DFT results

formula & symmetry & system & theory & remark & result \\
\hline
non-crystalline Si$_3$N$_4$ with 4.3 surface NH$_2$ and 4.3 surface NH per square nanometer & - & reaction [C6H4N3]* + Hf(NMe2)4 → NMe2* + [C6H4N3]Hf(NMe2)3 (Hf(NMe2)4 = tetrakis(dimethylamido)hafnium) at a full inhibitor layer of benzotriazole (bound by benzotriazole + NH2* → C6H4N3* + NH3; 3.4 per nm²), less one molecule per cell,, 1.16 nm² surface unit cell, gas-phase pressure of 10 Pa & transition-state theory on rev-vdW-DF2//r2SCAN+rVV10 & not checked against measurements; from a constrained structure, not a true saddle; its edge-sharing tetrahedra may be unusually reactive; one patch of a glass that a learned potential made; the slab has a lower form; the top may be a constrained point on the way into the layer; with estimated vibrations & log10 of the net rate per site in s⁻¹ at 150 °C, for this reaction in the absence of competing ones -19.2; log10 of the net rate per site in s⁻¹ at 250 °C, for this reaction in the absence of competing ones -16.9; log10 of the net rate per site in s⁻¹ at 350 °C, for this reaction in the absence of competing ones -15.2 \\
inward nitrogen diffusion at MoSi$_2$(112) (tetragonal phase, Si-terminated) & - & N overlayer of areal density 4.8 nm⁻² (4 atoms per cell), most weakly held atom penetrating from its optimal site on the surface to its optimal site no more than 2.15 Å beneath it, remainder left adsorbed & rev-vdW-DF2 & not checked against measurements & overall classical barrier height (ZPE excluded) 2.02 eV; zero-point energy (ZPE) contribution to the activation barrier -0.03 eV; frequency factor at 300 °C 9.6e+12 s⁻¹ \\
decomposition of adsorbed Ta(NH$_3$)I$_4$ to adsorbed Ta(NH$_2$)I$_4$ and adsorbed H on the nitrogen-terminated (10-11) face of ε-TaN & - & - & harmonic transition-state theory on RPBE//rev-vdW-DF2 & only an estimate, as no saddle converged; further bonds break past the saddle & log10 of the forward rate constant in s⁻¹ at 200 °C 5.2; log10 of the forward rate constant in s⁻¹ at 300 °C 6.5; log10 of the forward rate constant in s⁻¹ at 400 °C 7.5; 300 °C reverse rate constant per site at unit coverages, log10(k/s⁻¹) -3.2 \\
4H-silicon carbide & No. 186 & substitutional P on the C site neighboring substitutional P on the Si site, 4H polytype, charge 0, on the C site with 4 Si at 1.88 to 1.90 Å and the Si site with 4 C at 1.88 to 1.89 Å, atom: P with 3 C at 1.81 to 1.82 Å, 1 P at 2.40 Å and 3 Si at 2.54 to 2.55 Å, part of the defect & HSE06 ΔSCF on r2SCAN geometries & such values missed their lab check, which had only other elements & P 2p core-level binding energy shift relative to substitutional P on the Si site in charge state +1 -2.10 eV \\
cubic boron arsenide & No. 216 & interstitial O atom, neutral charge state & GGA-PBEsol & from a small supercell, whose images affect the defect strongly; rough, as an atom is too loosely held to be harmonic & O–B stretching force constant for the nearest B atom 28.0 eV/Å²; O–As stretching force constant for the nearest As atom 23.1 eV/Å²; bond-stretching force constant between oxygen and its 2nd closest arsenic atom 4.4 eV/Å²; O–B stretching force constant for the 2nd to 3rd nearest B atoms 2.4 eV/Å² \\
SiClF$_2$ adspecies on the Si termination of tetragonal WSi$_2$(112) & - & - & rev-vdW-DF2 & - & sum of net atomic Bader charges over the adsorbate -0.29 e; work-function difference between the surface with and without the adsorbate, one adsorbate per 1.24 nm² 0.47 eV; largest harmonic frequency of the adsorbed species 886 1/cm \\
H interstitial in amorphous In-Ga-Zn-O (In:Ga:Zn = 10:1:1) & - & model 7 (177 atoms/cell) & r²SCAN & a learned potential made the glass; not checked against measurements & mean O-site energy relative to the most stable form identified, over all O sites, +1 charge state 0.80 eV; energy standard deviation across all O sites, charge +1 0.39 eV \\
orthorhombic disilicon dinitride oxide (Si$_2$N$_2$O) & No. 36 & substitutional Fe on the Si site, charge 0, spin 2, about C1 symmetry, nucleus: Si with 1 O at 1.62 Å and 3 N at 1.70 to 1.73 Å, 3.11 Å from the atom with the most spin & r2SCAN on HSE06 geometries & the isotropic part lacks core polarization & ²⁹Si a$_{iso}$ -5.17 MHz; axial spin-dipolar term b of the ²⁹Si A-tensor (A∥ = a$_{iso}$ + 2b) -0.72 MHz \\
attack of HF$_2$⁻ in water that splits the Si–O bond of the anionic borosilicate glass model cluster [Si(OH)$_3$–OB(OH)$_3$]⁻ & - & microsolvated by 3 extra waters, 1 mol/L etchant, associative route & PBE0-D3(BJ)/SMD//B3LYP-D4 & this method missed its lab check; continuum solvation is poor at so high a charge & overall free-energy barrier ΔG‡ (25 °C, largest climb from the reactants or any earlier minimum) 60.3 kJ mol⁻¹; log10 of the Eyring rate constant per bond (s⁻¹) at 25 °C and 1 M etchant 2.2 \\
amorphous InGaZnO4 (cooled at 270 K/ps) & - & Zn atom (bonded to 4 O at 1.89 to 2.09 Å), defect-free, quenched sample 3 & r2SCAN with semicore states & such values missed their lab check; a learned potential made the glass & C_Q(⁶⁷Zn) 21.6 MHz \\
inward diffusion of H at the Rh(111) surface & - & the most weakly bound atom of an adsorbed layer of 10.6 H atoms/nm² (6 per cell), with the others left on the surface, from its most stable site up to 2.15 Å deep to that 2.15 to 4.3 Å deep & RPBE on rescaled rev-vdW-DF2 geometries & not checked against measurements & overall classical barrier height (ZPE excluded) 0.50 eV \\
gaseous Ti(OMe)3(SMe)⁻ & - & doublet, anion of: (methanethiolato)trimethoxotitanium & ωB97X-D3(BJ) & - & Ti Hirshfeld charge 0.43 e; least positive Hirshfeld partial charge on a methoxide ligand -0.38 e; most positive Hirshfeld fragment charge of a methoxo (OCH₃) ligand -0.34 e; Hirshfeld charge on the methanethiolato ligand -0.36 e; integrated spin density on the Ti atom (Hirshfeld partitioning) 0.88; min. Hirshfeld spin population of one OCH3 group 0.01 \\
gaseous NiHI⁺ & - & doublet, rearranged, cation of: hydridoiodonickel & ωB97X-D3(BJ) & - & zero-point energy 0.186 eV \\
Ru(acac)3* decomposition to Ru(CH$_3$C(O)CHC(CH$_2$)O)(acac)2* and H* over Ru(0001) & - & acac: acetylacetonate & rev-vdW-DF2 & this method missed its lab check & transition-state energy relative to the gas-phase reactant -3.06 eV \\
bare W(110) slab & - & bis(ethylcyclopentadienyl)ruthenium adsorbed on a full inhibitor layer of trimethoxy(propyl)silane (bound by Si(nPr)(OMe)3 → SiC5H13O2* + CH2O* + ½ H2; 2.0 per nm²), less one molecule per cell,, 1.48 nm² supercell & r2SCAN+rVV10 & the reference layer relaxed to a lower form & d$_{min}$(C_molecule–W_surface) 2.20 Å; d$_{min}$(Ru_molecule–W_surface) 2.44 Å; elevation of the precursor's Ru above the highest non-hydrogen atom of the undisturbed layer -3.3 Å; net charge of the adsorbed molecule by Bader charge analysis -1.52 e \\
Si substituting for Co at the Σ9 (221)[1-10] symmetric tilt grain boundary in fluorite CoSi2 & - & substituting on the most open Co site, one antisite atom per 1.27 nm² & r²SCAN & not checked against measurements & E$_{seg}$ vs. substitutional solute in bulk CoSi$_2$ (E$_{seg}$ < 0: segregation favored) -0.22 eV \\
Pca2_1 ZrO$_2$:(La,Ge) with 12.5% La and 6.25% Ge on the cation sublattice and 3.12% charge-compensating V_O on the O sublattice & - & σ = 0, single SQS configuration, Zr$_{26}$La$_4$Ge$_2$O$_{62}$ & HSE & not checked against measurements; the polar phase is strongly distorted; a more distorted form of the stress-free polar phase is lower & a lattice parameter 5.340 Å; lattice parameter b 5.138 Å; c lattice parameter 5.161 Å \\
180° domain boundary on (10-10) in wurtzite CdSe & - & IDB* (zigzag) inversion domain wall, biaxial strain -3% normal to the polar axis & r2SCAN+rVV10 & not checked against measurements & change in polarization across the domain wall 108.8 μC cm⁻² \\
aqueous cleavage of the In-O bond of [In(OH)3-OSi(OH)3]⁻ (a cluster model of a silicate of In) by acid hydrolysis with H3O⁺ & - & hydrolytic pathway, 1 M etchant, 3 added explicit waters & r2SCAN-D4/SMD//B3LYP-D4 & this method missed its lab check; the metal has fewer neighbors than in many solids, so may react far more easily than its film; the metal may hold too few waters; ωB97M-V's barriers on metals are below measured ones; forms with a further bridge, which can be much lower, were left out & overall free-energy barrier ΔG‡ (25 °C, largest climb from the reactants or any earlier minimum) 37.0 kJ mol⁻¹; log10 of the Eyring rate constant per bond (s⁻¹) at 25 °C and 1 M etchant 6.3 \\
Al(OEt)3 adsorbed on α-cristobalite SiO2(101) with 4.9 single silanols per nm² & - & adsorbed without dissociation, 0.61/nm² & HSE06-D3//r2SCAN+rVV10 & the same calculation in r2SCAN+rVV10 missed its lab check; counts from the monomer, though the vapour can be largely dimers & binding energy to the surface (negative if bound) -2.14 eV \\
F atom loss from gaseous GeF$_2$(OH)$_2$ to form GeF(OH)$_2$ & - & - & PBE0-D3(BJ)//ωB97X-D3(BJ) & not checked against measurements & BDE(0 K) 5.22 eV \\
fluorine incorporated in place of oxygen in an amorphous oxide of In, Ga and Zn in the atomic ratio 3:1:2 & - & at an O site originally bonded to Zn at 1.94 Å, Ga at 1.95 Å, Zn at 2.06 Å, In at 2.24 Å & r²SCAN & a learned potential made the glass; not checked against measurements; one site in one model; may include the glass's own relaxation; in a larger cell the conduction band may take its electrons; includes a lasting rearrangement of the glass & (+/-) charge transition level below the CBM -1.61 eV \\
Ti(OiPr)4 adsorbed on bare bixbyite Y2O3(111) & - & coverage 0.52 per nm², intact & ωB97M-V//r2SCAN+rVV10 & not checked against measurements & binding energy to the surface (negative if bound) -3.91 eV \\
wurtzite Al0.83Sc0.17N with Y on 2.08% of the cation sites & - & stress-free, one quasi-random Al39Sc8YN48 cell, uniform polarization reversal through the layered hexagonal structure & r2SCAN+rVV10 & - & spontaneous polarisation along c, taken as half the switched charge 122.7 μC cm⁻²; average anion displacement relative to the cations 1.138 Å; anion effective charge Z$_{eff}$ averaged over its displacement -2.98 e \\
hydrogen-terminated Si(001)-2×1 surface & - & reaction SiH3(g) + H* → SiH4(g) (abstraction by a radical) at a surface Ge atom next to Ge, 2.36 nm² surface cell & transition-state theory on r2SCAN+rVV10 & this method missed its lab check on barriers & log10 r (r in s⁻¹ per free site), from the gas phase at 1 Torr and 400 °C 3.6; log10 r (r in s⁻¹ per free site), from the gas phase at 1 Torr and 600 °C 3.7; log10 r (r in s⁻¹ per free site), from the gas phase at 1 Torr and 800 °C 3.8; log10 r (r in s⁻¹ per free site), from the gas phase at 1 Torr and 1000 °C 3.9 \\
ionizing collision of an electron with a free GeClBr$_3$ molecule producing GeClBr$_2$ + Br⁺ + 2e & - & - & r2SCAN-D4//ωB97X-D3(BJ) & not checked against measurements & minimum energy thermochemically required for the reaction at 0 K 14.84 eV \\
amorphous In-Ga-Zn oxide (In:Ga:Zn = 1:3:6) & - & O atom (of a hydroxyl; neighbours Zn at 2.04 Å (which has 5 O), Zn at 2.09 Å (4 O), In at 2.15 Å (6 O); H at 1.028 Å; 1.03 Å from the defect) at interstitial H (charge +1; as a hydroxyl; nearest metals Zn at 2.5 Å, Zn at 2.7 Å, In at 2.7 Å, Zn at 2.7 Å and Ga at 2.8 Å) & HSE06 ΔSCF on r2SCAN geometries & a learned potential made the glass; includes a lasting rearrangement of the glass; without the cell's charged background, about 0.2 eV higher per unit of positive charge & core-electron binding energy shift ΔCEBE of O 1s from the O mean in the defect-free film 0.47 eV \\
reaction HfF$_2$Cl$_2$(g) + e⁻ → HfF$_2$Cl⁻(g) + Cl(g) & - & - & CCSD(T)//ωB97X-D3(BJ) & not checked against measurements & minimum energy thermochemically required for the reaction at 0 K 3.87 eV \\
Ag–Ta pair (neutral atoms, isolated) & - & head-on approach along the lowest potential curve found, at the stated c.m. energy & scalar-relativistic CCSD(T) & not checked against measurements; lacks spin-orbit coupling, which matters here & internuclear separation at closest approach for E = 1 eV 2.074 Å; internuclear separation at closest approach for E = 3 eV 1.940 Å; internuclear separation at closest approach for E = 10 eV 1.705 Å; internuclear separation at closest approach for E = 30 eV 1.460 Å; internuclear separation at closest approach for E = 100 eV 1.191 Å \\
atomic H adsorbed on Al-terminated θ-CuAl2(001) precovered with 5.5 Cl per nm² & - & surface cell area 1.46 nm² & optB88-vdW//rev-vdW-DF2 & the same calculation in rev-vdW-DF2 missed its lab check on clean surfaces & reaction energy of formation from gaseous H$_2$ -0.04 eV; ΔΔE_ads vs. clean surface (positive = weaker binding) 0.10 eV \\
amorphous Hf$_2$Si$_2$O$_5$N$_2$ network & - & reaction Si-N + NH3 → Si-NH2 + H-N of one molecule with one Si-N bond, one representative bond, length 1.69 Å, reacting Si center with 2 O and 2 N neighbors, departing N with 3 Si at 120° and 151° relative to the bond & PBE0-D3(BJ) on r2SCAN+rVV10 geometries & not checked against measurements; a learned potential made the glass; other bonds change too; the search is unsure in glasses with a metal & relative energy ΔE of the reactant complex (free gas + empty glass = 0) -1.64 eV \\
free-standing HfO$_2$ slab (parent phase: tetragonal P42/nmc, orientation: (112), cation layers: 8) & - & indexed in a 3.6 × 3.6 × 5.2 Å basis, double-sided HF adsorption, 1 per side per 36 Å² cell & LDA on r2SCAN+rVV10 geometries & not checked against measurements; it may have no barrier to the lower form; only metastable & surface formation energy (mean of both faces, relative to the crystal and free HF at 0 K) 0.6 J/m^2; E − E$_{ref}$ (ref.: bulk monoclinic P21/c with isolated HF at 0 K) 278.3 meV per cation; binding energy per adsorbed HF relative to the pristine film (negative for favorable binding) -3.031 eV \\